First-principles data

ilmenite CdSnO3 in R-3, electrons by HSE06+SOC → S at carrier concentration 1e+18 cm⁻³ and T = 600 K -392 μV/K, S at carrier concentration 1e+19 cm⁻³ and T = 600 K -203 μV/K, S at carrier concentration 1e+20 cm⁻³ and T = 600 K -65 μV/K
wurtzite beryllium oxide, hole carriers by HSE06+SOC → S at carrier concentration 1e+18 cm⁻³ and T = 600 K 750 μV/K, S at carrier concentration 1e+19 cm⁻³ and T = 600 K 552 μV/K, S at carrier concentration 1e+20 cm⁻³ and T = 600 K 357 μV/K, S at carrier concentration 1e+21 cm⁻³ and T = 600 K 180 μV/K
Sr5Ta4O15 in P-3m1, conduction electrons by r2SCAN+SOC → S at carrier concentration 1e+18 cm⁻³ and T = 600 K -639 μV/K, S at carrier concentration 1e+19 cm⁻³ and T = 600 K -442 μV/K, S at carrier concentration 1e+20 cm⁻³ and T = 600 K -255 μV/K, S at carrier concentration 1e+21 cm⁻³ and T = 600 K -118 μV/K
Ca2MgAl2Si3O12 in P1, conduction electrons by HSE06+SOC → S at carrier concentration 1e+18 cm⁻³ and T = 600 K -478 μV/K, S at carrier concentration 1e+19 cm⁻³ and T = 600 K -283 μV/K, S at carrier concentration 1e+20 cm⁻³ and T = 600 K -113 μV/K
Lu2Ta2O7 in Fd-3m, electrons by HSE06+SOC → S at carrier concentration 1e+18 cm⁻³ and T = 600 K 26 μV/K, S at carrier concentration 1e+19 cm⁻³ and T = 600 K 22 μV/K, S at carrier concentration 1e+20 cm⁻³ and T = 600 K -14 μV/K, S at carrier concentration 1e+21 cm⁻³ and T = 600 K -102 μV/K
zinc selenate in Cmcm, hole carriers by r2SCAN+SOC → S at carrier concentration 1e+18 cm⁻³ and T = 600 K 742 μV/K, S at carrier concentration 1e+19 cm⁻³ and T = 600 K 544 μV/K, S at carrier concentration 1e+20 cm⁻³ and T = 600 K 347 μV/K, S at carrier concentration 1e+21 cm⁻³ and T = 600 K 165 μV/K
RhAsO4 in I41md, holes by HSE06+SOC → S at carrier concentration 1e+18 cm⁻³ and T = 600 K 794 μV/K, S at carrier concentration 1e+19 cm⁻³ and T = 600 K 596 μV/K, S at carrier concentration 1e+20 cm⁻³ and T = 600 K 398 μV/K, S at carrier concentration 1e+21 cm⁻³ and T = 600 K 207 μV/K
Sr2Zn2Sb2O in P63/mmc, holes by HSE06+SOC → S at carrier concentration 1e+18 cm⁻³ and T = 600 K 414 μV/K, S at carrier concentration 1e+19 cm⁻³ and T = 600 K 227 μV/K, S at carrier concentration 1e+20 cm⁻³ and T = 600 K 89 μV/K
elpasolite CLYC in Fm-3m, hole carriers by HSE06+SOC → S at carrier concentration 1e+18 cm⁻³ and T = 600 K 789 μV/K, S at carrier concentration 1e+19 cm⁻³ and T = 600 K 591 μV/K, S at carrier concentration 1e+20 cm⁻³ and T = 600 K 393 μV/K, S at carrier concentration 1e+21 cm⁻³ and T = 600 K 196 μV/K
CaAu2SnS4 in I222, conduction electrons by r2SCAN+SOC → S at carrier concentration 1e+18 cm⁻³ and T = 600 K -496 μV/K, S at carrier concentration 1e+19 cm⁻³ and T = 600 K -300 μV/K, S at carrier concentration 1e+20 cm⁻³ and T = 600 K -124 μV/K, S at carrier concentration 1e+21 cm⁻³ and T = 600 K -37 μV/K
dicesium trisulfide in Cmc2_1, conduction electrons by r2SCAN+SOC → S at carrier concentration 1e+18 cm⁻³ and T = 600 K -574 μV/K, S at carrier concentration 1e+19 cm⁻³ and T = 600 K -377 μV/K, S at carrier concentration 1e+20 cm⁻³ and T = 600 K -190 μV/K, S at carrier concentration 1e+21 cm⁻³ and T = 600 K -56 μV/K
BaTi2O5 in C2, holes by HSE06+SOC → S at carrier concentration 1e+18 cm⁻³ and T = 600 K 710 μV/K, S at carrier concentration 1e+19 cm⁻³ and T = 600 K 512 μV/K, S at carrier concentration 1e+20 cm⁻³ and T = 600 K 313 μV/K, S at carrier concentration 1e+21 cm⁻³ and T = 600 K 114 μV/K
lithium hafnate in C2/c, conduction electrons by r2SCAN+SOC → S at carrier concentration 1e+18 cm⁻³ and T = 600 K -597 μV/K, S at carrier concentration 1e+19 cm⁻³ and T = 600 K -400 μV/K, S at carrier concentration 1e+20 cm⁻³ and T = 600 K -220 μV/K, S at carrier concentration 1e+21 cm⁻³ and T = 600 K -99 μV/K
rhodium triantimonide in Im-3, hole carriers by r2SCAN+SOC (remark: The undoped crystal's own electrons and holes change the coefficient by 10 μV/K or more up to 10¹⁸ per cm³ at 300 K, up to 10¹⁹ at 600 K and up to 10¹⁹ at 900 K, and the second set's often at heavier doping and lower temperature too. Those values hang on the gap, and on giving electrons and holes the same relaxation time. HSE06 gives these bands a gap of 0.09 eV) → S at carrier concentration 1e+18 cm⁻³ and T = 600 K 42 μV/K, S at carrier concentration 1e+19 cm⁻³ and T = 600 K 84 μV/K, S at carrier concentration 1e+20 cm⁻³ and T = 600 K 55 μV/K
β-lithium arsenate, conduction electrons by r2SCAN+SOC → S at carrier concentration 1e+18 cm⁻³ and T = 600 K -516 μV/K, S at carrier concentration 1e+19 cm⁻³ and T = 600 K -320 μV/K, S at carrier concentration 1e+20 cm⁻³ and T = 600 K -142 μV/K
CuZn2AlTe4 in I-42m, hole carriers by HSE06+SOC → S at carrier concentration 1e+18 cm⁻³ and T = 600 K 554 μV/K, S at carrier concentration 1e+19 cm⁻³ and T = 600 K 357 μV/K, S at carrier concentration 1e+20 cm⁻³ and T = 600 K 176 μV/K, S at carrier concentration 1e+21 cm⁻³ and T = 600 K 62 μV/K
Y3ONS2 in C2/m, conduction electrons by HSE06+SOC → S at carrier concentration 1e+18 cm⁻³ and T = 600 K -639 μV/K, S at carrier concentration 1e+19 cm⁻³ and T = 600 K -440 μV/K, S at carrier concentration 1e+20 cm⁻³ and T = 600 K -245 μV/K, S at carrier concentration 1e+21 cm⁻³ and T = 600 K -77 μV/K
Sc2TiO5 in Cmc2_1, hole carriers by r2SCAN+SOC → S at carrier concentration 1e+18 cm⁻³ and T = 600 K 751 μV/K, S at carrier concentration 1e+19 cm⁻³ and T = 600 K 553 μV/K, S at carrier concentration 1e+20 cm⁻³ and T = 600 K 358 μV/K, S at carrier concentration 1e+21 cm⁻³ and T = 600 K 180 μV/K
Sc3VO7 in C222_1, hole carriers by r2SCAN+SOC → S at carrier concentration 1e+18 cm⁻³ and T = 600 K 702 μV/K, S at carrier concentration 1e+19 cm⁻³ and T = 600 K 504 μV/K, S at carrier concentration 1e+20 cm⁻³ and T = 600 K 312 μV/K, S at carrier concentration 1e+21 cm⁻³ and T = 600 K 154 μV/K
double perovskite Ba2ScNbO6 in Fm-3m, hole carriers by r2SCAN+SOC → S at carrier concentration 1e+18 cm⁻³ and T = 600 K 819 μV/K, S at carrier concentration 1e+19 cm⁻³ and T = 600 K 621 μV/K, S at carrier concentration 1e+20 cm⁻³ and T = 600 K 423 μV/K, S at carrier concentration 1e+21 cm⁻³ and T = 600 K 226 μV/K
ZnSnSbAs in R3m, electrons by r2SCAN+SOC (remark: The undoped crystal's own electrons and holes change the coefficient by 10 μV/K or more up to 10¹⁹ per cm³ at 300 K, up to 10¹⁹ at 600 K and up to 10²⁰ at 900 K, and the second set's often at heavier doping and lower temperature too. Those values hang on the overlap, and on giving electrons and holes the same relaxation time. r2SCAN can close a real gap. HSE06 gives these bands a gap of 0.24 eV) → S at carrier concentration 1e+18 cm⁻³ and T = 600 K -67 μV/K, S at carrier concentration 1e+19 cm⁻³ and T = 600 K -106 μV/K, S at carrier concentration 1e+20 cm⁻³ and T = 600 K -119 μV/K
Bi2S3 in R-3c, holes by r2SCAN+SOC (remark: The undoped crystal's own electrons and holes change the coefficient by 10 μV/K or more up to 10¹⁸ per cm³ at 600 K and up to 10¹⁹ at 900 K, and the second set's often at heavier doping and lower temperature too. Those values hang on the gap, and on giving electrons and holes the same relaxation time. r2SCAN usually makes a gap too narrow. HSE06 gives these bands a gap of 0.86 eV) → S at carrier concentration 1e+18 cm⁻³ and T = 600 K 486 μV/K, S at carrier concentration 1e+19 cm⁻³ and T = 600 K 304 μV/K, S at carrier concentration 1e+20 cm⁻³ and T = 600 K 123 μV/K, S at carrier concentration 1e+21 cm⁻³ and T = 600 K 46 μV/K
ZnSn2F6 in P2_1/c, hole carriers by HSE06+SOC → S at carrier concentration 1e+18 cm⁻³ and T = 600 K 770 μV/K, S at carrier concentration 1e+19 cm⁻³ and T = 600 K 572 μV/K, S at carrier concentration 1e+20 cm⁻³ and T = 600 K 374 μV/K, S at carrier concentration 1e+21 cm⁻³ and T = 600 K 180 μV/K
LaGaOS2 in Pbcm, electrons by HSE06+SOC → S at carrier concentration 1e+18 cm⁻³ and T = 600 K -524 μV/K, S at carrier concentration 1e+19 cm⁻³ and T = 600 K -328 μV/K, S at carrier concentration 1e+20 cm⁻³ and T = 600 K -150 μV/K, S at carrier concentration 1e+21 cm⁻³ and T = 600 K -49 μV/K
Ba2Ca2BiPO in I4mm, holes by r2SCAN+SOC (remark: The undoped crystal's own electrons and holes change the coefficient by 10 μV/K or more up to 10¹⁸ per cm³ at 300 K, up to 10¹⁹ at 600 K and up to 10¹⁹ at 900 K, and the second set's often at heavier doping and lower temperature too. Those values hang on the gap, and on giving electrons and holes the same relaxation time. r2SCAN usually makes a gap too narrow. HSE06 gives these bands a gap of 0.37 eV) → S at carrier concentration 1e+18 cm⁻³ and T = 600 K 48 μV/K, S at carrier concentration 1e+19 cm⁻³ and T = 600 K 228 μV/K, S at carrier concentration 1e+20 cm⁻³ and T = 600 K 108 μV/K
CaBiGaB2O7 in Cmm2, holes by HSE06+SOC → S at carrier concentration 1e+18 cm⁻³ and T = 600 K 750 μV/K, S at carrier concentration 1e+19 cm⁻³ and T = 600 K 551 μV/K, S at carrier concentration 1e+20 cm⁻³ and T = 600 K 354 μV/K, S at carrier concentration 1e+21 cm⁻³ and T = 600 K 168 μV/K
cubic Laves phase CuBe2, hole carriers by r2SCAN+SOC (remark: The undoped crystal's own electrons and holes change the coefficient by 10 μV/K or more up to 10²¹ per cm³ at 300 K, up to 10²¹ at 600 K and up to 10²¹ at 900 K, and the second set's often at heavier doping and lower temperature too. Those values, of which some even have their sign reversed, hang on the overlap, and on giving electrons and holes the same relaxation time. r2SCAN can close a real gap) → S at carrier concentration 1e+18 cm⁻³ and T = 600 K -1 μV/K, S at carrier concentration 1e+19 cm⁻³ and T = 600 K -1 μV/K, S at carrier concentration 1e+20 cm⁻³ and T = 600 K -1 μV/K, S at carrier concentration 1e+21 cm⁻³ and T = 600 K 0 μV/K
LaAlTeO6 in P-31c, conduction electrons by HSE06+SOC → S at carrier concentration 1e+18 cm⁻³ and T = 600 K -531 μV/K, S at carrier concentration 1e+19 cm⁻³ and T = 600 K -335 μV/K, S at carrier concentration 1e+20 cm⁻³ and T = 600 K -157 μV/K, S at carrier concentration 1e+21 cm⁻³ and T = 600 K -56 μV/K
CaAuBi in F-43m, holes by HSE06+SOC → S at carrier concentration 1e+18 cm⁻³ and T = 600 K -65 μV/K, S at carrier concentration 1e+19 cm⁻³ and T = 600 K -65 μV/K, S at carrier concentration 1e+20 cm⁻³ and T = 600 K -61 μV/K, S at carrier concentration 1e+21 cm⁻³ and T = 600 K 22 μV/K
barium carbide in C2/c, hole carriers by HSE06+SOC → S at carrier concentration 1e+18 cm⁻³ and T = 600 K 833 μV/K, S at carrier concentration 1e+19 cm⁻³ and T = 600 K 635 μV/K, S at carrier concentration 1e+20 cm⁻³ and T = 600 K 436 μV/K, S at carrier concentration 1e+21 cm⁻³ and T = 600 K 238 μV/K
BaCaPb in Pnma, electrons by r2SCAN+SOC (remark: The undoped crystal's own electrons and holes change the coefficient by 10 μV/K or more up to 10¹⁹ per cm³ at 600 K and up to 10²⁰ at 900 K, and the second set's often at heavier doping and lower temperature too. Those values hang on the gap, and on giving electrons and holes the same relaxation time. r2SCAN usually makes a gap too narrow. HSE06 gives these bands a gap of 0.38 eV) → S at carrier concentration 1e+18 cm⁻³ and T = 600 K -169 μV/K, S at carrier concentration 1e+19 cm⁻³ and T = 600 K -253 μV/K, S at carrier concentration 1e+20 cm⁻³ and T = 600 K -131 μV/K, S at carrier concentration 1e+21 cm⁻³ and T = 600 K -77 μV/K
C2H18N8O8P2 in P-1, hole carriers by r2SCAN+SOC → S at carrier concentration 1e+18 cm⁻³ and T = 600 K 724 μV/K, S at carrier concentration 1e+19 cm⁻³ and T = 600 K 526 μV/K, S at carrier concentration 1e+20 cm⁻³ and T = 600 K 327 μV/K, S at carrier concentration 1e+21 cm⁻³ and T = 600 K 130 μV/K